Simulation summary

LAK on r²SCAN geometries gives an O atom (of a hydroxyl; neighbours Zn at 2.13 Å (which has 5 O), In at 2.21 Å (5 O), In at 2.49 Å (6 O); H at 0.970 Å; 0.97 Å from the defect) at interstitial H (charge +1; as a hydroxyl; nearest metals Zn at 2.4 Å, Zn at 2.5 Å, In at 2.6 Å, In at 2.8 Å and Ga at 3.3 Å) in amorphous InGaZnO4 (cooled at 3 K/ps) (remark: such values missed their lab check; a learned potential made the glass) a ¹⁷O quadrupolar coupling constant C_Q of -6.12 MHz and an electric-field-gradient (EFG) asymmetry η of 0.17.

LAK on r²SCAN geometries predicts that an O atom (bonded to 4 In; 3.05 Å from the defect) at interstitial H (charge -1; as a hydroxyl; nearest metals In at 2.6 Å, In at 2.8 Å, In at 2.8 Å, In at 2.9 Å and Ga at 3.0 Å) in amorphous indium gallium oxide with an atomic In:Ga ratio of 3:1 (remark: such values missed their lab check; a learned potential made the glass; the structure isn't a minimum in HSE06; it may ionize in a larger cell; metals trap two of the electrons, and in HSE06 such forms are almost never as stable as charge +1; includes a lasting rearrangement of the glass) has a ¹⁷O quadrupolar coupling constant C_Q of 2.76 MHz.

HSE06 on r²SCAN geometries gives an O atom (bonded to 2 In and 2 Zn; 3.02 Å from the defect) at an O vacancy holding one H (charge +1; as H on metal; the missing O was bonded to 2 In and 1 Ga; nearest metals Ga at 1.6 Å, In at 2.1 Å, In at 2.9 Å, In at 3.1 Å and Ga at 3.2 Å) in amorphous multicomponent oxide with In, Ga and Zn cations in a mole ratio of 4:2:3 (remark: such values missed their lab check; a learned potential made the glass) a ¹⁷O quadrupolar coupling constant C_Q of -3.55 MHz.

r2SCAN meta-GGA gives an O atom (bonded to 4 In; 3.13 Å from the defect) at interstitial H (charge -1; as H on metal; nearest metals Zn at 1.6 Å, Zn at 1.7 Å, In at 3.0 Å, Zn at 3.3 Å and In at 3.4 Å) in amorphous indium zinc oxide with an atomic In:Zn ratio of 2:1 (remark: such values missed their lab check; a learned potential made the glass; usually not the lowest form at this charge) a ¹⁷O quadrupolar coupling constant C_Q of 3.06 MHz and an electric-field-gradient (EFG) asymmetry η of 0.09.

r2SCAN meta-GGA predicts that an O atom (bonded to 2 In and 1 Ga at 1.91 to 2.04 Å) in amorphous indium gallium oxide with an atomic In:Ga ratio of 1:1 (defect-free, quenched sample 3) (remark: such values missed their lab check; a learned potential made the glass) has a ¹⁷O quadrupolar coupling constant C_Q of 3.93 MHz and an electric-field-gradient (EFG) asymmetry η of 0.67.

r2SCAN meta-GGA gives an O atom (bonded to 2 Ga and 2 Zn at 1.95 to 2.05 Å) in amorphous multicomponent oxide with In, Ga and Zn cations in a mole ratio of 1:3:2 (defect-free, quenched sample 1) (remark: such values missed their lab check; a learned potential made the glass) a ¹⁷O quadrupolar coupling constant C_Q of -2.16 MHz and an electric-field-gradient (EFG) asymmetry η of 0.66.

LAK on r²SCAN geometries gives an O atom (bonded to 1 In and 3 Zn; 3.68 Å from the defect) at an O vacancy (charge +2; the missing O was bonded to 3 In; nearest metals In at 2.3 Å, In at 2.5 Å, In at 3.0 Å, In at 3.2 Å and In at 3.3 Å) in amorphous multicomponent oxide with In, Ga and Zn cations in a mole ratio of 5:1:6 (remark: such values missed their lab check; a learned potential made the glass; includes a lasting rearrangement of the glass) a ¹⁷O quadrupolar coupling constant C_Q of -1.39 MHz.

LAK on r²SCAN geometries predicts that an O atom (bonded to 2 In and 2 Zn; 2.90 Å from the defect) at an O vacancy (charge 0; the missing O was bonded to 3 In; nearest metals In at 1.8 Å, In at 1.9 Å, In at 2.7 Å, Zn at 3.0 Å and Zn at 3.3 Å) in amorphous indium zinc oxide with an atomic In:Zn ratio of 1:1 (remark: such values missed their lab check; a learned potential made the glass) has a ¹⁷O quadrupolar coupling constant C_Q of 2.23 MHz.

LAK on r²SCAN geometries gives an O atom (bonded to 1 In, 1 Ga and 1 Zn; 2.72 Å from the defect) at interstitial H (charge -1; as H on metal; nearest metals Zn at 1.6 Å, Zn at 1.7 Å, Zn at 2.9 Å, Ga at 3.2 Å and In at 3.5 Å) in amorphous multicomponent oxide with In, Ga and Zn cations in a mole ratio of 1:1:4 (remark: such values missed their lab check; a learned potential made the glass; usually not the lowest form at this charge; includes a lasting rearrangement of the glass; the sign means little, as η is near 1) a ¹⁷O quadrupolar coupling constant C_Q of 4.56 MHz.

r2SCAN meta-GGA gives an O atom (bonded to 3 Ga; 3.50 Å from the defect) at an O vacancy holding one H (charge +1; as H on metal; the missing O was bonded to 4 Ga; nearest metals Ga at 1.8 Å, Ga at 2.1 Å, Ga at 2.2 Å, Ga at 2.3 Å and Ga at 3.4 Å) in amorphous Ga2O3 (remark: such values missed their lab check; a learned potential made the glass) a ¹⁷O quadrupolar coupling constant C_Q of 3.66 MHz and an electric-field-gradient (EFG) asymmetry η of 0.50.

r2SCAN meta-GGA gives an O atom (bonded to 3 In and 1 Zn at 2.03 to 2.27 Å) in amorphous In-Ga-Zn oxide (In:Ga:Zn = 2:1:2) (defect-free, quenched sample 4) (remark: such values missed their lab check; a learned potential made the glass) a ¹⁷O quadrupolar coupling constant C_Q of -3.11 MHz and an electric-field-gradient (EFG) asymmetry η of 0.25.

LAK on r²SCAN geometries predicts that an O atom (bonded to 2 Ga and 2 Zn at 1.86 to 2.23 Å) in amorphous gallium zinc oxide with an atomic Ga:Zn ratio of 1:1 (defect-free, quenched sample 1) (remark: such values missed their lab check; a learned potential made the glass) has a ¹⁷O quadrupolar coupling constant C_Q of 4.17 MHz.